Simulation summary

Task: estimate the DFT-PBEsol result for TiMoGeC3 [P3m1] ((0001)-plane biaxial strain: +0.8%).
Answer: volume 12.6 Å³ per atom

Task: estimate the GAM result for Ca3AgGa2 [P4/mmm].
Answer: formation energy -0.26 eV per atom

Task: estimate the DFT-r2SCAN result for AuNiSn [P4/nmm].
Answer: resistivity times mean free path, ρλ (along c) 9.561 10⁻¹⁶ Ω m²

Task: estimate the DFT-PBEsol result for ordered InAs0.6Sb0.4 [Imm2].
Answer: volume 30.6 Å³ per atom

Task: estimate the DFT-PBEsol result for AlB4N5 [I-4] (under 2 GPa pressure) (remark: without LO-TO splitting).
Answer: highest zone-center phonon 1040 cm⁻¹

Task: estimate the DFT-PBEsol result for Ca6SeS5 [P-62m].
Answer: elastic Debye temperature 418.8 K

Task: estimate the DFT-HSE06 result for WC-type OsB.
Answer: density of states within about 0.2 eV of the Fermi level 0.182 states/eV per atom and mean Fermi velocity 10.11 10⁵ m/s

Q: What does DFT-r2SCAN give for W2SiGe3 [C2]?
A: The volume is 14.7 Å³ per atom.

Task: estimate the SCAN result for BeSe [P42/mnm] (-1% uniaxial strain along [001]).
Answer: energy relative to the unstrained cell 0.849 meV/atom and uniaxial stress, positive in tension -1.508 GPa

Q: What does DFT-HSE06 give for CVMo [P2/m]?
A: The density of states within about 0.4 eV of the Fermi level is 0.387 states/eV per atom, the highest zone-centre vibration of the computed cell is 766.0 cm⁻¹ and the energy of mixing from CV2 and CMo2 in the P-3m1 structure is -17.78 meV/atom.

Task: estimate the rMS-RPBEl result for KNO3-III.
Answer: formation energy -0.85 eV per atom
Experimentally, KNO3 (Pnma) has a formation enthalpy of -495 kJ/mol (298 K).

Q: What does DFT-HSE06 give for AgHg2GaTe4 [I-42m] ((001)-plane biaxial strain: -1.2%)?
A: The calculated band gap is 0.56 eV.

Task: estimate the DFT (LDA) result for ZrTi5O6 [P-62m] (remark: doubtful: it includes the strain energy of another functional's geometry).
Answer: energy of mixing from TiO and ZrO in the P-62m structure 24.20 meV/atom

Task: estimate the HISS result for InGa4As3Sb2 [R3m] (remark: doubtful).
Answer: calculated smallest direct gap 0.377 eV

Q: What does RPA@r2SCAN give for CaSnS2 [P4/mmm]?
A: The formation energy is -1.49 eV per atom.

Task: estimate the HISS result for Rh3Sn [I4/mmm].
Answer: volume 14.8 Å³ per atom